Crystal, Symmetry, Functional, Most intense Raman peak [1/cm], Percentage of the total Raman spectral area in the strongest line, Raman efficiency dS/dΩ of the most intense line [×10⁻⁹ per cm per sr], Raman efficiency summed over all modes [×10⁻⁹ per cm per sr], Mean optical dielectric constant
monoclinic Pb2(SeO4)F2, C2/c, r2SCAN, 839, 25, 230, 910, 3.76
3R-LaCuO2, -, r2SCAN, 302, 91, 310, 350, 4.57
melilite-type Ba2MgSi2O7, -, r2SCAN, 888, 25, 21, 81, 2.82
As2SO6, P21212, r2SCAN+rVV10 and r2SCAN, 258, 22, 220, 1000, 3.28
rhombohedral ZrTa(PO4)3, R3c, r2SCAN, 987, 11, 39, 350, 2.97
CaZn3F8, Cm, r2SCAN, 97, 20, 5.5, 27, 2.24
tetragonal CdZnTe2 (cadmium zinc telluride), P-4m2, r2SCAN+rVV10 and r2SCAN, 138, 66, 120, 180, 7.69
orthorhombic IOF3, P212121, r2SCAN+rVV10 and r2SCAN, 601, 22, 400, 1800, 2.96
tetragonal AgMgAsO4, I-4, r2SCAN, 849, 47, 140, 290, 2.86
tetragonal Cd2SnGeP4, I-4, r2SCAN, 302, 52, 4700, 9100, 10.78
CdIn4P4Se, R3m, r2SCAN+rVV10 and r2SCAN, 301, 29, 720, 2500, 9.11
monoclinic Cu2ZnSiSe3S, Cm, r2SCAN, 263, 39, 4000, 10000, 7.90
monoclinic Hf2Se3S3, Pm, r2SCAN+rVV10 and r2SCAN, 410, 44, 9300, 21000, 7.69
orthorhombic SnGeO4, Cmmm, r2SCAN, 655, 61, 54, 90, 4.14
Al2BiAs, I-42d, r2SCAN+rVV10 and r2SCAN, 303, 42, 5500, 13000, 11.08
tetragonal Li8N2Se, I41md, r2SCAN, 596, 20, 200, 1000, 4.97
irarsite (IrAsS), P213, r2SCAN, 130, 33, 820, 2500, 13.83
tetragonal Zn2GeSe4, I-42m, r2SCAN, 207, 42, 2500, 6000, 6.70
Zr3Pd4Sb4, I-42m, r2SCAN, 202, 20, 2300, 11000, 17.10
Ag3AuS2, R32, r2SCAN, 55, 55, 4900, 8900, 7.42
Ba2Mg2B2TeO10, Cmce, r2SCAN, 672, 55, 170, 300, 3.24
tetragonal AgInSiSe4, I-4, r2SCAN+rVV10 and r2SCAN, 134, 33, 3000, 8900, 7.10
orthorhombic Zn2BeO3 (zinc beryllium oxide), Imm2, r2SCAN, 608, 46, 46, 100, 3.77
BaAu2O4, I41/a, r2SCAN, 482, 57, 740, 1300, 5.84
Cs2CdV2O6Cl2, Cm, r2SCAN, 950, 23, 120, 490, 3.19
monoclinic HfTiS6 (hafnium titanium sulfide), Pm, r2SCAN+rVV10 and r2SCAN, 74, 19, 3700, 20000, 8.14
triclinic NaClO4·2H2O, P-1, r2SCAN+rVV10 and r2SCAN, 944, 27, 66, 240, 2.09
triclinic Ti3TeO8, P1, r2SCAN, 712, 20, 140, 670, 3.52
rhombohedral Mg2P2Se6, R-3, r2SCAN+rVV10 and r2SCAN, 221, 45, 3500, 7700, 6.04
monoclinic TlBSe3, Cc, r2SCAN, 263, 61, 6300, 10000, 7.19
orthorhombic Nb2Te3O11, P21212, r2SCAN, 681, 31, 1100, 3500, 4.49
melilite-type Sm2Be2GeO7, -, r2SCAN, 835, 32, 61, 190, 3.60